1. non-crystalline Al2O3, reaction Al-O + H2O → Al-OH + H-O of one molecule with one Al-O bond, bare site, one typical 1.95 Å bond, target Al with 5 O neighbors, leaving O with 3 Al neighbors, angles to the bond 98° and 121°: r²SCAN+rVV10 (remark: a learned potential made the glass) Bader charge on the attacked Al atom 2.51 e, Bader charge of the leaving oxygen -1.66 e
2. non-crystalline Al2SiO5, reaction Al-O + HF → Al-F + H-O of one molecule with one Al-O bond, at one 1.8 Å bond picked as typical, with the attacked Al bonded to 4 O, and the leaving O to 1 Si and 2 Al at angles of 92° and 138° to the bond, at the transition state: r²SCAN+rVV10 (remark: a learned potential made the glass; other bonds change too) Bader charge on the attacked Al atom 2.50 e, Bader charge of the leaving oxygen -1.58 e, net Bader charge on the reacting molecule's F -0.83 e, transferred-H Bader charge 0.68 e
3. non-crystalline Zr2Al2O7, reaction Al-O + H2O → Al-OH + H-O of one molecule with one Al-O bond, at one 1.81 Å bond picked for a low transition state, with the attacked Al bonded to 5 O, and the leaving O to 1 Al and 2 Zr at angles of 101° and 125° to the bond, in the product: r²SCAN+rVV10 (remark: a learned potential made the glass; other bonds change too; the attacked bond doesn't fully break) Bader charge on the attacked Al atom 2.52 e, Bader charge of the leaving oxygen -1.41 e, net Bader charge on the reacting molecule's O -1.47 e, transferred-H Bader charge 0.66 e
4. non-crystalline MgAl2O4, reaction Al-O + H2O → Al-OH + H-O of one molecule with one Al-O bond, at one 1.84 Å bond picked for a low transition state, with the attacked Al bonded to 5 O, and the leaving O to 2 Al and 1 Mg at angles of 94° and 141° to the bond, in the product: r²SCAN+rVV10 (remark: a learned potential made the glass; other bonds change too) Bader charge on the attacked Al atom 2.51 e, Bader charge of the leaving oxygen -1.50 e, net Bader charge on the reacting molecule's O -1.45 e, transferred-H Bader charge 0.62 e
5. non-crystalline Al3O3N, reaction Al-N + H2O → Al-OH + H-N of one molecule with one Al-N bond, at one 1.87 Å bond picked for a low transition state, with the attacked Al bonded to 3 O and 1 N, and the leaving N to 4 Al at angles of 87°, 116° and 129° to the bond, before the molecule comes: r²SCAN+rVV10 (remark: a learned potential made the glass) Bader charge on the attacked Al atom 2.46 e, Bader charge of the leaving nitrogen -2.35 e
6. non-crystalline AlN, reaction Al-N + NH3 → Al-NH2 + H-N of one molecule with one Al-N bond, at one 1.84 Å bond picked as typical, with the attacked Al bonded to 4 N, and the leaving N to 4 Al at angles of 85°, 126° and 129° to the bond, before the molecule comes: r²SCAN+rVV10 (remark: a learned potential made the glass) Bader charge on the attacked Al atom 2.41 e, Bader charge of the leaving nitrogen -2.40 e
7. non-crystalline HfAl2O5, reaction Al-O + HF → Al-F + H-O of one molecule with one Al-O bond, product structure, from one representative bond of length 1.74 Å between the attacked Al (bound to 4 O) and the departing O (bound to 3 Al, at 111° and 133° to the bond): r²SCAN+rVV10 (remark: a learned potential made the glass; other bonds change too; the molecule splits at another bond first; the attacked bond doesn't fully break) Bader charge on the attacked Al atom 2.51 e, Bader charge of the leaving oxygen -1.53 e, net Bader charge on the reacting molecule's F -0.89 e, transferred-H Bader charge 0.65 e